| Crystal | Space group | Case | Functional | Average DOS within approximately ±0.2 eV of the Fermi level [states/eV per atom] | Spin polarization near E$_{F}$ [%] | Largest local spin magnetic moment μ$_{spin}$ [Bohr magnetons] |
|---|---|---|---|---|---|---|
| HfVSe$_{3}$Te | P3m1 | constrained to the HfTaSe$_{3}$Te lattice | vdW-DF2 | 0.483 | 83.34 | 1.372 |
| U$_{2}$NBiS$_{2}$ | P$\bar{4}$m2 | - | PBEsol | 1.630 | 71.70 | 1.938 |